Simulation summary

We ran PBE0-D3(BJ) on r2SCAN+rVV10 geometries on one Kr atom in reduced-density amorphous SiO2 (guest in the most stable position of one cell, its centre 3.35 Å from the nearest atom of the empty glass, nearest guest–host pair Kr–O at 3.38 Å) (remark: not checked against measurements; the glass is a bond-switching model) and found that its ΔE_sol (free gas → dissolved state, negative if exothermic) is -0.29 eV.
We ran r²SCAN on Si_i in trigonal tantalum hemicarbide (space group P-3m1, #164) (remark: not checked against measurements; it pushes an atom of C off its site) and found that its solution energy of Si relative to bulk Si is 4.04 eV.
We ran RPBE on rescaled r2SCAN geometries on O at a vacancy trap on the Cu sublattice of tetragonal copper dialuminide (space group I4/mcm, #140) (O coordinated by 4 Al, vacancy formation energy included, O from H2O releasing H2, removed Cu referenced to elemental Cu) (remark: not checked against measurements) and found that its energy of solution ΔE_sol (ZPE not included) is 0.01 eV and its ZPE-corrected solution energy (ZPE from r2SCAN) is -0.20 eV.
When an extra Ga atom in amorphous SiO2 of ordinary density, built by bond switching (charge +1, Fermi level at mid-gap, mean over cells' lowest sites) is calculated with r2SCAN+rVV10 on r2SCAN geometries (remark: not checked against measurements; the glass is a bond-switching model), the solution energy referenced to bulk Ga is 0.86 eV and the insertion energy relative to an isolated Ga atom is -2.17 eV.
We ran PBE0-D3(BJ) on r2SCAN+rVV10 geometries on one NO molecule in phosphosilicate glass (P/Si molar ratio 0.125, simulated as Si32P4O74) (energetically preferred site in one glass model, centered 3.12 Å from the nearest atom of the unperturbed network, closest approach O–O at 3.08 Å) (remark: not checked against measurements; the glass is a bond-switching model; the search can miss sites where the gas takes an electron or reacts) and found that its ΔE_sol (free gas → dissolved state, negative if exothermic) is -0.33 eV.
When Al_Ti in hexagonal titanium diboride (space group P6/mmm, #191) (chemical potentials bounded by the elemental phases or spontaneous vacancy formation, competing compounds not considered) is calculated with optB86b-vdW on r2SCAN geometries (remark: not checked against measurements; may not be converged with the cell's size), the Al impurity formation energy in the Ti-rich limit, referenced to bulk Al is 3.38 eV and the Al impurity formation energy in the B-rich limit, referenced to bulk Al is 0.09 eV.
When In_i in amorphous Ta2N (initially placed in the largest voids and relaxed, averaged over sites) is calculated with RPBE on r2SCAN geometries (remark: not checked against measurements; a learned potential made the glass), the solution energy referenced to bulk In is 1.55 eV.
When Ru on Ti's site in Ti5Si3 (space group P63/mcm) (the lowest of the inequivalent sites, rich limits set by the pure elements or spontaneous vacancies, ignoring other compounds) is calculated with optB86b-vdW on r2SCAN geometries (remark: not checked against measurements), the Ru impurity formation energy in the Ti-rich limit, referenced to bulk Ru is 0.04 eV and the Ru impurity formation energy in the Si-rich limit, referenced to bulk Ru is -1.20 eV.